DFT results

r²SCAN run on amorphous In-Ga-Zn oxide (In:Ga:Zn = 3:1:1), O atom (bonded to 1 In and 2 Ga; 3.72 Å from the defect) at interstitial H (charge -1; as a hydroxyl; nearest metals Zn at 2.3 Å, In at 2.5 Å, Zn at 2.5 Å, In at 2.7 Å and In at 3.0 Å) (remark: not checked against measurements; a learned potential made the glass; metals trap two of the electrons, and in HSE06 such forms are almost never as stable as charge +1; without the cell's charged background, about 0.2 eV higher per unit of positive charge; with the core hole its sign may differ) finished: O 1s binding energy shift without final-state effects, relative to the O average in the defect-free film = -0.60 eV, initial-state contribution to the O 1s binding energy shift, referenced to the same atom with no defect present = -0.50 eV
r²SCAN run on amorphous Ga-Zn-O with Ga:Zn = 1:1, O atom (bonded to 2 Ga and 1 Zn; 3.03 Å from the defect) at an O vacancy with one H 2.5 Å away (charge -1; as H on metal; the missing O was bonded to 1 Ga and 2 Zn; the metals nearest to the vacant site are Ga at 1.6 Å, Zn at 1.7 Å, Zn at 2.2 Å, Ga at 2.9 Å and Ga at 3.3 Å) (remark: not checked against measurements; a learned potential made the glass; metals trap two of the electrons; without the cell's charged background, about 0.2 eV higher per unit of positive charge; with the core hole its sign may differ) finished: O 1s binding energy shift without final-state effects, relative to the O average in the defect-free film = -0.07 eV, initial-state contribution to the O 1s binding energy shift, referenced to the same atom with no defect present = -0.46 eV
r²SCAN run on amorphous Ga-Zn-O with Ga:Zn = 1:2, O atom (bonded to 4 Zn; to 3 Zn without the defect; 3.29 Å from the defect) at an O vacancy with one H 3.9 Å away (charge -1; as H on metal; the missing O was bonded to 4 Zn; the metals nearest to the vacant site are Zn at 1.6 Å, Zn at 1.8 Å, Zn at 1.9 Å, Zn at 2.1 Å and Zn at 2.9 Å) (remark: not checked against measurements; a learned potential made the glass; it may ionize in a larger cell; metals trap two of the electrons, and in HSE06 such forms are almost never as stable as charge +1; without the cell's charged background, about 0.2 eV higher per unit of positive charge; with the core hole its sign may differ) finished: O 1s binding energy shift without final-state effects, relative to the O average in the defect-free film = -0.28 eV, initial-state contribution to the O 1s binding energy shift, referenced to the same atom with no defect present = 0.50 eV
r²SCAN run on amorphous In-Zn-O with In:Zn = 1:3, O atom (bonded to 1 In and 3 Zn; 3.75 Å from the defect) at interstitial H (charge -1; as a hydroxyl; nearest metals Zn at 2.2 Å, Zn at 2.4 Å, Zn at 2.5 Å, Zn at 2.5 Å and Zn at 2.6 Å) (remark: not checked against measurements; a learned potential made the glass; it may ionize in a larger cell; metals trap two of the electrons, and in HSE06 such forms are almost never as stable as charge +1; without the cell's charged background, about 0.2 eV higher per unit of positive charge; with the core hole its sign may differ) finished: O 1s binding energy shift without final-state effects, relative to the O average in the defect-free film = 0.24 eV, initial-state contribution to the O 1s binding energy shift, referenced to the same atom with no defect present = 0.49 eV
r²SCAN run on amorphous InGaZnO4, O atom (bonded to 2 In, 1 Ga and 1 Zn; 2.41 Å from the defect) at an O vacancy holding one H (charge -1; as H on metal; the missing O was bonded to 3 In; nearest metals In at 1.7 Å, In at 1.8 Å, In at 2.2 Å, Zn at 3.1 Å and In at 3.2 Å) (remark: not checked against measurements; a learned potential made the glass; it may ionize in a larger cell; metals trap two of the electrons, and in HSE06 such forms are almost never as stable as charge +1; without the cell's charged background, about 0.2 eV higher per unit of positive charge; with the core hole its sign may differ) finished: O 1s binding energy shift without final-state effects, relative to the O average in the defect-free film = 0.18 eV, initial-state contribution to the O 1s binding energy shift, referenced to the same atom with no defect present = -0.17 eV
r²SCAN run on amorphous In-Ga-O with In:Ga = 2:1, O atom (neighbours Ga at 2.07 Å (which has 5 O), In at 2.15 Å (6 O), In at 2.23 Å (5 O), In at 2.30 Å (6 O)), quenched, defect-free, sample ID 5 (remark: not checked against measurements; a learned potential made the glass) finished: O 1s binding energy shift without final-state effects, relative to the O average in the defect-free film = 0.37 eV
r²SCAN run on amorphous In-Zn-O with In:Zn = 2:1, O atom (bonded to 4 In; 2.91 Å from the defect) at an O vacancy holding two H (charge 0; as two H on metals; the missing O was bonded to 4 In; nearest metals In at 1.7 Å, In at 2.4 Å, In at 2.4 Å, In at 2.8 Å and Zn at 3.7 Å) (remark: not checked against measurements; a learned potential made the glass; includes a lasting rearrangement of the glass; with the core hole its sign may differ) finished: O 1s binding energy shift without final-state effects, relative to the O average in the defect-free film = 0.43 eV, initial-state contribution to the O 1s binding energy shift, referenced to the same atom with no defect present = 0.32 eV
r²SCAN run on glassy In2O3, O atom (bonded to 3 In; 3.79 Å from the defect) at an O vacancy holding one H (charge +1; as H on metal; the missing O was bonded to 4 In; nearest metals In at 2.2 Å, In at 2.3 Å, In at 2.3 Å, In at 2.6 Å and In at 3.9 Å) (remark: not checked against measurements; a learned potential made the glass; without the cell's charged background, about 0.2 eV higher per unit of positive charge; with the core hole its sign may differ) finished: O 1s binding energy shift without final-state effects, relative to the O average in the defect-free film = -0.07 eV, initial-state contribution to the O 1s binding energy shift, referenced to the same atom with no defect present = 0.16 eV
r²SCAN run on amorphous In-Ga-O with In:Ga = 1:5, O atom (bonded to 1 In and 2 Ga; 3.09 Å from the defect) at an O vacancy holding one H (charge -1; as H on metal; the missing O was bonded to 1 In and 2 Ga; nearest metals In at 1.8 Å, Ga at 2.0 Å, Ga at 2.2 Å, Ga at 3.3 Å and Ga at 3.5 Å) (remark: not checked against measurements; a learned potential made the glass; metals trap two of the electrons, and in HSE06 such forms are almost never as stable as charge +1; without the cell's charged background, about 0.2 eV higher per unit of positive charge; with the core hole its sign may differ) finished: O 1s binding energy shift without final-state effects, relative to the O average in the defect-free film = 0.65 eV, initial-state contribution to the O 1s binding energy shift, referenced to the same atom with no defect present = 0.21 eV
r²SCAN run on amorphous In-Zn-O with In:Zn = 5:1, O atom (bonded to 1 In and 3 Zn; 3.05 Å from the defect) at interstitial H (charge +1; as a hydroxyl; nearest metals Zn at 2.4 Å, In at 2.6 Å, In at 2.7 Å, In at 2.8 Å and Zn at 2.8 Å) (remark: not checked against measurements; a learned potential made the glass; without the cell's charged background, about 0.2 eV higher per unit of positive charge; with the core hole its sign may differ) finished: O 1s binding energy shift without final-state effects, relative to the O average in the defect-free film = 0.29 eV, initial-state contribution to the O 1s binding energy shift, referenced to the same atom with no defect present = 0.05 eV
r²SCAN run on amorphous InGaZnO_x (In/Ga/Zn molar ratio 2/3/1), O atom (bonded to 2 In and 1 Ga; 3.65 Å from the defect) at interstitial H (charge -1; as a hydroxyl; nearest metals Zn at 2.2 Å, In at 2.4 Å, In at 2.6 Å, In at 2.8 Å and Ga at 3.3 Å) (remark: not checked against measurements; a learned potential made the glass; metals trap two of the electrons, and in HSE06 such forms are almost never as stable as charge +1; without the cell's charged background, about 0.2 eV higher per unit of positive charge; with the core hole its sign may differ) finished: O 1s binding energy shift without final-state effects, relative to the O average in the defect-free film = -0.31 eV, initial-state contribution to the O 1s binding energy shift, referenced to the same atom with no defect present = -0.46 eV
r²SCAN run on amorphous InGaZnO_x (In/Ga/Zn molar ratio 3/2/1), O atom (bonded to 3 In and 1 Ga; 3.19 Å from the defect) at an O vacancy holding one H (charge -1; as H on metal; the missing O was bonded to 1 In, 1 Ga and 1 Zn; nearest metals Zn at 1.9 Å, Ga at 1.9 Å, In at 2.2 Å, Ga at 3.2 Å and In at 3.7 Å) (remark: not checked against measurements; a learned potential made the glass; metals trap two of the electrons, and in HSE06 such forms are almost never as stable as charge +1; without the cell's charged background, about 0.2 eV higher per unit of positive charge; with the core hole its sign may differ) finished: O 1s binding energy shift without final-state effects, relative to the O average in the defect-free film = 0.35 eV, initial-state contribution to the O 1s binding energy shift, referenced to the same atom with no defect present = 0.10 eV
r²SCAN run on amorphous Ga-Zn oxide (Ga:Zn = 2:1), O atom (bonded to 3 Ga; 3.88 Å from the defect) at an O vacancy (charge +2; the missing O was bonded to 2 Ga and 1 Zn; nearest metals Zn at 1.8 Å, Ga at 2.1 Å, Ga at 2.6 Å, Zn at 3.0 Å and Ga at 3.3 Å) (remark: not checked against measurements; a learned potential made the glass; without the cell's charged background, about 0.2 eV higher per unit of positive charge; with the core hole its sign may differ) finished: O 1s binding energy shift without final-state effects, relative to the O average in the defect-free film = 0.52 eV, initial-state contribution to the O 1s binding energy shift, referenced to the same atom with no defect present = 0.17 eV
r²SCAN run on amorphous InGaZnO_x (In/Ga/Zn molar ratio 3/1/2), O atom (bonded to 1 In and 2 Ga; to 2 In and 2 Ga without the defect; 3.16 Å from the defect) at an O vacancy with one H 2.3 Å away (charge -1; as H on metal; the missing O was bonded to 3 In and 1 Ga; the metals nearest to the vacant site are Ga at 1.8 Å, In at 2.1 Å, In at 2.3 Å, In at 2.7 Å and Zn at 3.0 Å) (remark: not checked against measurements; a learned potential made the glass; the structure isn't a minimum in HSE06; it may ionize in a larger cell; metals trap two of the electrons, and in HSE06 such forms are almost never as stable as charge +1; without the cell's charged background, about 0.2 eV higher per unit of positive charge; with the core hole its sign may differ) finished: O 1s binding energy shift without final-state effects, relative to the O average in the defect-free film = -0.31 eV, initial-state contribution to the O 1s binding energy shift, referenced to the same atom with no defect present = -0.41 eV
r²SCAN run on amorphous InGaZnO_x (In/Ga/Zn molar ratio 10/1/1), O atom (bonded to 2 In and 1 Zn; to 3 In and 1 Zn without the defect; 3.35 Å from the defect) at interstitial H (charge -1; as a hydroxyl; nearest metals Ga at 2.4 Å, In at 2.6 Å, In at 2.7 Å, In at 2.7 Å and In at 3.2 Å) (remark: not checked against measurements; a learned potential made the glass; metals trap two of the electrons, and in HSE06 such forms are almost never as stable as charge +1; includes a lasting rearrangement of the glass; without the cell's charged background, about 0.2 eV higher per unit of positive charge; with the core hole its sign may differ) finished: O 1s binding energy shift without final-state effects, relative to the O average in the defect-free film = -0.18 eV, initial-state contribution to the O 1s binding energy shift, referenced to the same atom with no defect present = 0.08 eV
r²SCAN run on amorphous In-Ga-Zn oxide (In:Ga:Zn = 1:3:2), O atom (bonded to 2 In and 2 Zn; 3.76 Å from the defect) at interstitial H (charge -1; as a hydroxyl; nearest metals Zn at 2.6 Å, Zn at 2.7 Å, Ga at 2.7 Å, In at 2.8 Å and Ga at 2.9 Å) (remark: not checked against measurements; a learned potential made the glass; metals trap two of the electrons, and in HSE06 such forms are almost never as stable as charge +1; without the cell's charged background, about 0.2 eV higher per unit of positive charge; with the core hole its sign may differ) finished: O 1s binding energy shift without final-state effects, relative to the O average in the defect-free film = -0.13 eV, initial-state contribution to the O 1s binding energy shift, referenced to the same atom with no defect present = 0.06 eV
r²SCAN run on amorphous In-Zn-O with In:Zn = 1:1, O atom (bonded to 3 In and 1 Zn; 2.79 Å from the defect) at an O vacancy holding one H (charge +1; as H on metal; the missing O was bonded to 3 In; nearest metals In at 1.9 Å, In at 2.3 Å, In at 2.6 Å, Zn at 3.3 Å and Zn at 3.3 Å) (remark: not checked against measurements; a learned potential made the glass; includes a lasting rearrangement of the glass; without the cell's charged background, about 0.2 eV higher per unit of positive charge; with the core hole its sign may differ) finished: O 1s binding energy shift without final-state effects, relative to the O average in the defect-free film = 0.11 eV, initial-state contribution to the O 1s binding energy shift, referenced to the same atom with no defect present = -0.03 eV
r²SCAN run on amorphous Ga-Zn oxide (Ga:Zn = 5:1), O atom (bonded to 2 Ga and 1 Zn; 2.46 Å from the defect) at interstitial H (charge -1; as H on metal; nearest metals Ga at 1.5 Å, Zn at 2.1 Å, Ga at 2.5 Å, Ga at 2.8 Å and Ga at 2.9 Å) (remark: not checked against measurements; a learned potential made the glass; usually not the lowest form at this charge; without the cell's charged background, about 0.2 eV higher per unit of positive charge; with the core hole its sign may differ) finished: O 1s binding energy shift without final-state effects, relative to the O average in the defect-free film = -0.36 eV, initial-state contribution to the O 1s binding energy shift, referenced to the same atom with no defect present = 0.04 eV
r²SCAN run on amorphous In-Ga-O with In:Ga = 1:2, O atom (bonded to 3 Ga; 3.34 Å from the defect) at an O vacancy holding one H (charge +1; as H on metal; the missing O was bonded to 1 In and 3 Ga; nearest metals Ga at 1.9 Å, Ga at 1.9 Å, Ga at 2.2 Å, In at 2.3 Å and Ga at 3.4 Å) (remark: not checked against measurements; a learned potential made the glass; without the cell's charged background, about 0.2 eV higher per unit of positive charge; with the core hole its sign may differ) finished: O 1s binding energy shift without final-state effects, relative to the O average in the defect-free film = -0.60 eV, initial-state contribution to the O 1s binding energy shift, referenced to the same atom with no defect present = 0.20 eV
r²SCAN run on amorphous InGaZnO_x (In/Ga/Zn molar ratio 2/1/3), O atom (bonded to 1 In, 1 Ga and 2 Zn; 2.98 Å from the defect) at an O vacancy holding two H (charge 0; as two H on metals; the missing O was bonded to 3 In and 1 Zn; nearest metals In at 2.0 Å, In at 2.1 Å, Zn at 2.5 Å, In at 2.6 Å and Zn at 3.2 Å) (remark: not checked against measurements; a learned potential made the glass; with the core hole its sign may differ) finished: O 1s binding energy shift without final-state effects, relative to the O average in the defect-free film = 0.06 eV, initial-state contribution to the O 1s binding energy shift, referenced to the same atom with no defect present = 0.15 eV
r²SCAN run on amorphous InGaZnO_x (In/Ga/Zn molar ratio 1/3/6), O atom (bonded to 1 Ga and 3 Zn; 2.86 Å from the defect) at an O vacancy holding one H (charge +1; as H on metal; the missing O was bonded to 2 Ga and 1 Zn; nearest metals Ga at 1.8 Å, Ga at 1.8 Å, Zn at 2.6 Å, Zn at 3.2 Å and Ga at 3.4 Å) (remark: not checked against measurements; a learned potential made the glass; without the cell's charged background, about 0.2 eV higher per unit of positive charge; with the core hole its sign may differ) finished: O 1s binding energy shift without final-state effects, relative to the O average in the defect-free film = 0.57 eV, initial-state contribution to the O 1s binding energy shift, referenced to the same atom with no defect present = 0.18 eV
r²SCAN run on amorphous Ga-Zn-O with Ga:Zn = 1:5, O atom (bonded to 2 Ga and 2 Zn; to 2 Ga and 1 Zn without the defect; 3.09 Å from the defect) at interstitial H (charge -1; as a hydroxyl; nearest metals Ga at 2.3 Å, Zn at 2.6 Å, Zn at 2.7 Å, Ga at 2.7 Å and Ga at 3.4 Å) (remark: not checked against measurements; a learned potential made the glass; metals trap two of the electrons, and in HSE06 such forms are almost never as stable as charge +1; without the cell's charged background, about 0.2 eV higher per unit of positive charge; with the core hole its sign may differ) finished: O 1s binding energy shift without final-state effects, relative to the O average in the defect-free film = 0.58 eV, initial-state contribution to the O 1s binding energy shift, referenced to the same atom with no defect present = -0.05 eV
r²SCAN run on amorphous In-Ga-Zn oxide (In:Ga:Zn = 1:4:1), O atom (bonded to 3 Ga; 2.63 Å from the defect) at interstitial H (charge -1; as H on metal; nearest metals Zn at 1.6 Å, Ga at 1.8 Å, Ga at 2.4 Å, Ga at 2.8 Å and Ga at 2.9 Å) (remark: not checked against measurements; a learned potential made the glass; usually not the lowest form at this charge; includes a lasting rearrangement of the glass; without the cell's charged background, about 0.2 eV higher per unit of positive charge; with the core hole its sign may differ) finished: O 1s binding energy shift without final-state effects, relative to the O average in the defect-free film = 0.79 eV, initial-state contribution to the O 1s binding energy shift, referenced to the same atom with no defect present = -0.14 eV
r²SCAN run on amorphous In-Ga-O with In:Ga = 1:1, O atom (bonded to 1 In and 2 Ga; 3.22 Å from the defect) at interstitial H (charge +1; as a hydroxyl; nearest metals Ga at 2.4 Å, Ga at 2.5 Å, Ga at 2.5 Å, Ga at 2.6 Å and In at 3.2 Å) (remark: not checked against measurements; a learned potential made the glass; without the cell's charged background, about 0.2 eV higher per unit of positive charge; with the core hole its sign may differ) finished: O 1s binding energy shift without final-state effects, relative to the O average in the defect-free film = -0.28 eV, initial-state contribution to the O 1s binding energy shift, referenced to the same atom with no defect present = 0.00 eV
r²SCAN run on amorphous InGaZnO_x (In/Ga/Zn molar ratio 2/1/2), O atom (neighbours Zn at 1.92 Å (which has 4 O), Zn at 2.00 Å (4 O), In at 2.05 Å (6 O)), quenched, defect-free, sample ID 7 (remark: not checked against measurements; a learned potential made the glass) finished: O 1s binding energy shift without final-state effects, relative to the O average in the defect-free film = -0.50 eV
r²SCAN run on amorphous In-Ga-Zn oxide (In:Ga:Zn = 5:1:6), O atom (bonded to 1 In and 3 Zn; 2.96 Å from the defect) at an O vacancy (charge 0; the missing O was bonded to 2 In and 2 Zn; nearest metals In at 1.6 Å, In at 1.9 Å, Zn at 2.3 Å, Zn at 2.7 Å and Zn at 2.9 Å) (remark: not checked against measurements; a learned potential made the glass; with the core hole its sign may differ) finished: O 1s binding energy shift without final-state effects, relative to the O average in the defect-free film = -0.20 eV, initial-state contribution to the O 1s binding energy shift, referenced to the same atom with no defect present = -0.19 eV
r²SCAN run on amorphous In-Zn oxide (In:Zn = 1:2), O atom (bonded to 1 In and 3 Zn; 3.19 Å from the defect) at an O vacancy holding one H (charge +1; as H on metal; the missing O was bonded to 1 In and 3 Zn; nearest metals Zn at 1.9 Å, Zn at 2.0 Å, In at 2.3 Å, Zn at 2.6 Å and Zn at 3.4 Å) (remark: not checked against measurements; a learned potential made the glass; without the cell's charged background, about 0.2 eV higher per unit of positive charge; with the core hole its sign may differ) finished: O 1s binding energy shift without final-state effects, relative to the O average in the defect-free film = 0.05 eV, initial-state contribution to the O 1s binding energy shift, referenced to the same atom with no defect present = -0.01 eV
r²SCAN run on glassy Ga2O3, O atom (bonded to 3 Ga; 3.69 Å from the defect) at an O vacancy holding two H (charge 0; as two H on metals; the missing O was bonded to 3 Ga; nearest metals Ga at 1.6 Å, Ga at 2.0 Å, Ga at 2.1 Å, Ga at 3.0 Å and Ga at 3.6 Å) (remark: not checked against measurements; a learned potential made the glass; with the core hole its sign may differ) finished: O 1s binding energy shift without final-state effects, relative to the O average in the defect-free film = -0.81 eV, initial-state contribution to the O 1s binding energy shift, referenced to the same atom with no defect present = -0.03 eV
r²SCAN run on amorphous InGaZnO_x (In/Ga/Zn molar ratio 1/2/1), O atom (bonded to 2 In and 2 Zn; 3.32 Å from the defect) at an O vacancy (charge 0; the missing O was bonded to 1 In and 2 Ga; nearest metals Ga at 1.5 Å, Ga at 1.8 Å, In at 2.9 Å, In at 2.9 Å and Zn at 3.2 Å) (remark: not checked against measurements; a learned potential made the glass; with the core hole its sign may differ) finished: O 1s binding energy shift without final-state effects, relative to the O average in the defect-free film = -0.36 eV, initial-state contribution to the O 1s binding energy shift, referenced to the same atom with no defect present = 0.05 eV